DFT results

r²SCAN+rVV10 run on an O dangling bond (backed by two Al) with F in place of the O near the interface of amorphous Al2O3 on monolayer MoS2, 1.7 Å into the amorphous Al2O3 from interface 1 (remark: one site in one model; not checked against measurements) finished: passivation reaction energy (negative if exothermic) exchanging atoms with F2 molecules and O2 molecules (Fermi level at mid-gap of monolayer MoS2) = -2.54 eV